Crystal; Symmetry; Theory; Result
YCl2; R3m, no. 160; r2SCAN+rVV10; formation energy from the elements -2.41 eV per atom
ErPdGa2; Cmcm, no. 63; r2SCAN meta-GGA; "elastic tensor component C44 66.5 GPa; elastic tensor component C55 84.1 GPa; elastic tensor component C66 42.3 GPa"